Computed values

m-HfO2, (Si(Hf) + C(O)) complex, on O bonded to 4 Hf at 2.20 Å on average, magnetization 0 μB per cell at charge 0 and 1 μB per cell at charge -1 | DD-r2SCAN (remark: it has rearranged away from the named sites; one charge is never the lowest (negative U)) | mass-weighted displacement ΔQ between the charge states (0/-1): 4.46 amu^½ Å | largest displacement of an atom between the charge states (0/-1): 0.67 Å
α-Al2O3 [R-3c, No. 167], Te(O), net magnetization 1 μB (q = +3), 0 μB (q = +2), metastable geometry for q = +2 | HSE06 (remark: one charge is never the lowest (negative U)) | mass-weighted displacement ΔQ between the charge states (+3/+2): 3.02 amu^½ Å | largest displacement of an atom between the charge states (+3/+2): 0.22 Å
H_i near the a-HfO2/a-SiO2 interface, host a-HfO2, depth from interface 1: 4.0 Å, bonded neighbors: 1 O at q = +2, 3 Hf at q = -1 | HSE06 (remark: one site in one model; its depth differs with its charge; this method missed its lab check; includes rebonding) | mass-weighted displacement ΔQ between the charge states (+1/-1): 16.1 amu^½ Å
4H-CSi [P63mc, No. 186], (H(i) + As(Si)) complex, quasi-cubic (k) Si site, total magnetic moment 1 μB for q = +1 and 0 μB for q = 0, metastable configuration for q = +1 | HSE06 (remark: one charge is never the lowest (negative U)) | mass-weighted displacement ΔQ between the charge states (+1/0): 1.01 amu^½ Å | largest displacement of an atom between the charge states (+1/0): 0.15 Å